Computed values

- HfNb2TiO8 (hafnium niobium titanium oxide) (#47): MACE-MPA-0 (machine-learned potential) VRH shear modulus G 77.50 GPa, E_VRH 206.8 GPa